When an isolated Si solute atom in MoYN2 in Pnma is calculated with r2SCAN, the heat of solution of silicon on the nitrogen sublattice is 3.47 eV, the E_sol(Si_N) at the solubility limit is 4.85 eV and the Si_N defect relaxation volume ΔV_rel is 13.1 Å^3.

When an isolated Si solute atom in WC-type NbN is calculated with r2SCAN, the heat of solution of silicon on the nitrogen sublattice is 3.64 eV, the E_sol(Si_N) at the solubility limit is 4.55 eV and the Si_N defect relaxation volume ΔV_rel is 11.8 Å^3.